Calculated properties

fluorinated α-Al2O3(0001), θ(F) = 15.3 nm⁻², ligand transfer F* + AlCl2(CH3) → Cl* + AlFCl(CH3), which hands Cl to a top Al atom (originally bonded to 3 O and 3 F), surface area of 1.37 nm² per cell; r2SCAN+rVV10; ZPE correction to the activation energy from the adsorbed state: 0.00 eV; ΔZPE‡ (separated reactants → TS): 0.03 eV; ZPE contribution to the adsorption energy of the unreacted adsorbed state: 0.03 eV
bare anatase TiO2(101), etch step NF3(g) → F (on 1 Ti) + F (on 2 Ti) + NF (on 1 O), which frees NOF, with the surface's Ti-O and Ti-O parted (NF3 breaking its N-F bond), 1.16 nm² cell; r2SCAN+rVV10; ZPE correction to the activation energy from the adsorbed state: -0.06 eV; ΔZPE‡ (separated reactants → TS): -0.02 eV; ZPE contribution to the adsorption energy of the unreacted adsorbed state: 0.04 eV; ΔE_ZPE for the reaction, from isolated reactants to product: -0.02 eV
OH-functionalized amorphous SiO2 (4.1 groups/nm²), reaction O-H* + O-PO(OMe)2* → (O)2PO(OMe)* + MeOH (later ligand exchange; following O-H* + PO(OMe)3 → O-PO(OMe)2* + MeOH; the grafted P is bonded to one O of the surface), in-plane supercell area of 1.45 nm²; r2SCAN+rVV10 (remark: one patch of a glass that a learned potential made); ZPVE correction to the barrier: -0.14 eV; zero-point contribution to the reaction energy, products at infinite separation: -0.06 eV
NiCl2(10-14), ligand transfer Cl* + HBr → Br* + HCl, which hands Br to a top Ni atom (originally bonded to 5 Cl), 1.44 nm² cell; r2SCAN+rVV10 (remark: the saddle may be that of another motion); ZPE correction to the activation energy from the adsorbed state: 0.00 eV; ΔZPE‡ (separated reactants → TS): 0.03 eV